First-principles data

crystal	symmetry	case	functional	remark	result
tetragonal rutile SnO2	-	-	vdW-DF-cx	doubtful: it includes the strain energy of another functional's geometry	relative energy E_rel (reference: Pbcn structure) -11.23 meV atom⁻¹
MnAu4Mg3	#139	-	MACE-MPA-0 (machine-learned potential)	-	V/N 17.6 Å³/atom
Mg8TiSi3O16	#6	-	revTPSS	-	calculated band gap 4.77 eV
W2CoIr	#51	-0.75% biaxial strain in the (010) plane	r2SCAN	-	a-axis lattice constant 4.361 Å; b-axis lattice constant 10.84 Å; c-axis lattice parameter 4.690 Å; density 18.53 g/cm³; average nearest-neighbor distance ⟨dNN⟩ 2.632 Å; shortest center-to-vertex distance in the Co coordination polyhedron 2.594 Å